Calculated properties

Compound & Space group & System & Theory & Work function [eV] & experiment \\
\hline
(10-10)-oriented MoV6 surface & R-3 & - & r2SCAN & 4.38 & - \\
(103)-oriented ZnZr2 surface & I4/mmm & - & r2SCAN+rVV10 & 4.28 & - \\
Sr2Ir & Fm-3m & (331) surface & r2SCAN & 2.58 & - \\
(105)-oriented Sc3GeS2 surface & Immm & - & r2SCAN & 3.19 & - \\
(112)-oriented AlTi5Sb2 surface & I4/mcm & - & r2SCAN & 3.77 & - \\
(011)-oriented CuAsTe surface & Pnma & - & r2SCAN+rVV10 & 5.03 & - \\
NbNiSi & Pnma & (001) surface, no spin & r2SCAN & 4.12 & - \\
(100)-oriented Zn7Sr2 surface & Cmcm & - & r2SCAN & 2.45 & - \\
Li3Sr3Ni4N4 & Immm & (100) surface, no spin & LDA & 3.30 & - \\
MnNi3Ga & Cmmm & (131) surface & r2SCAN & 4.46 & - \\
(310)-oriented Hf3C2O surface & C2/m & - & r2SCAN & 2.53 & - \\
(110)-oriented AlTaOs2 surface & Fm-3m & - & r2SCAN & 4.79 & - \\
(110)-oriented Ag2CaGe2 surface & I4/mmm & - & r2SCAN & 4.07 & - \\
(010)-oriented Sc5Ge4 surface & Pnma & - & PBEsol & 4.80 & - \\
(001)-oriented Cr5B3 surface & I4/mcm & ISPIN = 1 & r2SCAN & 4.75 & Cr5B3 (I4/mcm): work function = 2.72 eV (thermionic emission) \\
(100)-oriented cubic dititanium carbide surface & - & - & r2SCAN & 3.80 & - \\
Nb2Pd & Fmmm & (117) surface & r2SCAN & 3.97 & - \\
(121)-oriented Rh3YSi2 surface & Imma & - & r2SCAN & 4.35 & - \\
(221)-oriented Al2AgSc surface & P4/mmm & - & r2SCAN & 3.85 & - \\
(110)-oriented PbNi6Y12 surface & Im-3 & - & r2SCAN & 3.50 & - \\
(20-3)-oriented ZnSc4 surface & C2/m & - & PBEsol & 3.63 & - \\
Hf4NbN4 & I4/m & (310) surface & r2SCAN & 2.72 & - \\
(211)-oriented Hg2Sr3 surface & P4/mbm & - & r2SCAN & 2.76 & - \\
(01-15)-oriented Hf3YN4 surface & R-3m & - & r2SCAN & 2.40 & - \\
TbZnAl & P63/mmc & (11-24) surface & r2SCAN & 3.66 & - \\
(20-1)-oriented Au11Mn3 surface & C2/m & - & r2SCAN & 4.72 & - \\
(102)-oriented Ta4GeB surface & P4/mcc & - & r2SCAN & 4.25 & - \\
YCo2Ge2 & I4/mmm & (103) surface & r2SCAN & 4.33 & - \\
(10-10)-oriented AlFe2Dy surface & P-3m1 & - & r2SCAN & 3.37 & - \\
(221)-oriented B2 ZnZr surface & - & - & r2SCAN & 3.67 & - \\
(102)-oriented ScGeO surface & P4/nmm & - & r2SCAN & 3.88 & - \\
(102)-oriented Y2RaO2 surface & I4/mmm & - & r2SCAN+rVV10 & 2.69 & - \\